DFT results

We ran r2SCAN on HSE06 geometries on interstitial O in InGaZnO4 [P2/m] (Ga and Zn ordered in rows, charge -1, spin 1/2, about Cs symmetry) (remark: this charge is never the stable one; the state is in doubt) and found that its sum of Ga atomic spin populations is 0.00 electrons, its sum of In atomic spin populations is 0.00 electrons, its sum of O atomic spin populations is 1.01 electrons and its sum of Zn atomic spin populations is 0.00 electrons.
We ran DD-PBE0 on HSE06 geometries on a complex of an O interstitial and an O interstitial in monoclinic gallium sesquioxide (charge +1, spin 1/2, about C1 symmetry) (remark: this charge is never the stable one) and found that its sum of Ga atomic spin populations is -0.01 electrons and its sum of O atomic spin populations is 1.01 electrons.
We ran HSE06 on a Ga antisite on the N site in GaN (gallium mononitride) (charge +3, spin 1/2, about Cs symmetry) (remark: this charge is never the stable one) and found that its sum of Ga atomic spin populations is 0.65 electrons and its sum of N atomic spin populations is 0.35 electrons.